## wet-etch step in which H3PO4 in water breaks the In-N bond of the InN cluster model In(OH)2(H2O)-NH2, 3 additional explicit H₂O, etchant at 1 mol L⁻¹, path starting with binding of the new group at the metal center
ωB97M-V/SMD//B3LYP-D4 results
remark: this method missed its lab check; includes the metal's uptake of water; the metal may hold too few waters
G_rel of the reactant complex (RC) at 25 °C, with the infinitely separated reactants set to zero: -56.6 kJ/mol
relative Gibbs energy of intermediate 1 (bond intact, new group other than H2O on the metal center, 25 °C, separated reactants = 0): -76.9 kJ/mol
Gibbs free energy of TS2 (In–O bond formation) relative to the separated reactants at 25 °C: -54.3 kJ/mol
ΔG of the second intermediate vs. separated reactants (bond intact, new ligand other than H2O on the metal, 25 °C): -70.4 kJ/mol
relative Gibbs energy of TS3 (In-N scission, 25 °C, separated reactants = 0): -21.9 kJ/mol

## breaking of the Si-O bond in a cluster model of SiGe, Si(GeH3)3-OH, on reaction with HF2⁻ in the aqueous phase, associative pathway, 3 additional explicit waters, etchant concentration 1 mol/L
ωB97M-V/C-PCM//B3LYP-D4 results
remark: this method missed its lab check
G_rel of the reactant complex (RC) at 25 °C, with the infinitely separated reactants set to zero: 24.8 kJ/mol
Gibbs activation energy ΔG‡ of TS1 measured from the separate reactants (2 H transfers with formation of the Si-F bond, 25 °C): 53.5 kJ/mol
Gibbs free energy change for forming the intermediate adduct from the separated reactants at 25 °C: 32.8 kJ/mol
Gibbs free energy of the product complex relative to the separated reactants at 25 °C: 3.1 kJ/mol

## wet-chemical scission of the hafnium silicate model compound Hf(OSiH3)2(OH)–OSiH3 at its Hf–O bond by aqueous H2O2 along a pathway that conserves the O–O bond, 3 additional explicit H₂O, etchant at 1 mol L⁻¹, path starting with binding of the new group at the metal center
LC-ωPBE-D3(BJ)/SMD//B3LYP-D4 results
remark: this method missed its lab check; includes the metal's uptake of water; the metal may hold too few waters; forms with a further bridge, which can be much lower, were left out
G_rel of the reactant complex (RC) at 25 °C, with the infinitely separated reactants set to zero: -40.9 kJ/mol
activation free energy ΔG‡ from the isolated reactants to TS1 at 25 °C (H transfer with formation of the Hf-O bond): 7.2 kJ/mol
relative Gibbs energy of intermediate 1 (bond intact, new group other than H2O on the metal center, 25 °C, separated reactants = 0): -39.3 kJ/mol
TS2 free energy vs. free reactants (2 H transfers, 25 °C): -10.6 kJ/mol
ΔG of the second intermediate vs. separated reactants (bond intact, new ligand other than H2O on the metal, 25 °C): -12.9 kJ/mol
relative Gibbs energy of TS3 (Hf-O scission, 25 °C, separated reactants = 0): 11.4 kJ/mol

## H2O2-induced oxidation in water of the Al–N linkage in an Al(OH)2(H2O)–NH2 cluster representing AlN, 3 extra explicit H2O, [etchant] = 1 M, multistep oxidation pathway
r2SCAN-D4/SMD//B3LYP-D4 results
remark: this method missed its lab check; includes the metal's uptake of water; the metal may hold too few waters
G_rel of the reactant complex (RC) at 25 °C, with the infinitely separated reactants set to zero: -4.8 kJ/mol
Gibbs activation energy ΔG‡ of TS1 measured from the separate reactants (2 H transfers with formation of the Al-O bond, 25 °C): 27.8 kJ/mol
relative Gibbs energy ΔG of the intermediate (bond uncleaved, incoming non-water group bound to the metal, 25 °C, separated reactants as zero): 10.2 kJ/mol
Gibbs free energy of TS2 (N–O bond formation, Al–N and O–O bond cleavage, H transfer) relative to the separated reactants at 25 °C: 96.4 kJ/mol
Gibbs free energy of the product complex relative to the separated reactants at 25 °C: -98.6 kJ/mol

## the aqueous cleavage of the B-O bond of [BF3-OSiH3]⁻ (a cluster model of borosilicate glass) by OH⁻, 3 further explicit waters, etchant at 1 mol/L, direct path with no adduct
DLPNO-CCSD(T)/CBS//B3LYP-D4 plus ωB97M-V/SMD solvation results
remark: this method missed its lab check; continuum solvation is poor at so high a charge
G_rel of the reactant complex (RC) at 25 °C, with the infinitely separated reactants set to zero: 33.7 kJ/mol
ΔG_TS (relative to separated reactants, B-O formation, B-O cleavage, H transfer, T = 25 °C): 194.4 kJ/mol
Gibbs free energy of the product complex relative to the separated reactants at 25 °C: 4.2 kJ/mol

## Si–H bond of SiH2(GeH3)–H, a SiGe cluster model, cleaved by water with NH3 assisting, in water, associative pathway, 3 additional explicit waters, etchant concentration 1 mol/L
ωB97M-V/SMD//B3LYP-D4 results
remark: this method missed its lab check
G_rel of the reactant complex (RC) at 25 °C, with the infinitely separated reactants set to zero: 30.3 kJ/mol
activation free energy ΔG‡ from the isolated reactants to TS1 at 25 °C (H transfer with formation of the Si-O bond): 78.3 kJ/mol
Gibbs free energy change for forming the intermediate adduct from the separated reactants at 25 °C: 61.1 kJ/mol
free energy of the Si–H cleavage/H-transfer transition state TS2 at 25 °C relative to the reactants at infinite separation: 97.7 kJ/mol
Gibbs free energy of the product complex relative to the separated reactants at 25 °C: -29.2 kJ/mol

## wet-etch step in which H2SO4 in water breaks the Al-O bond of the Al2O3 cluster model Al(OH)2(H2O)-OAl(OH)2(H2O), 3 additional explicit water molecules, 1 M preassociated etchant, incoming ligand binds to the metal first
ωB97M-V/C-PCM//B3LYP-D4 results
remark: this method missed its lab check; includes the metal's uptake of water; the metal may hold too few waters; forms with a further bridge, which can be much lower, were left out
G_rel of the reactant complex (RC) at 25 °C, with the infinitely separated reactants set to zero: -101.1 kJ/mol
activation free energy ΔG‡ from the isolated reactants to TS1 at 25 °C (H transfer with formation of the Al-O bond): -65.0 kJ/mol
Gibbs free energy of the product complex relative to the separated reactants at 25 °C: -106.1 kJ/mol

## the aqueous cleavage of the Al-N bond of Al(NH2)2(NH3)-NHAl(NH2)2(NH3) (a cluster model of AlN) by acid hydrolysis with H3O⁺, 3 further explicit waters, etchant at 1 mol/L, hydrolysis
LC-ωPBE-D3(BJ)/SMD//B3LYP-D4 results
remark: this method missed its lab check; includes the metal's uptake of water; the metal may hold too few waters; forms with a further bridge, which can be much lower, were left out
G_rel of the reactant complex (RC) at 25 °C, with the infinitely separated reactants set to zero: -371.4 kJ/mol
Gibbs free energy of activation for Al–N bond cleavage at 25 °C relative to the separated reactants: -314.0 kJ/mol
Gibbs free energy of the product complex relative to the separated reactants at 25 °C: -367.9 kJ/mol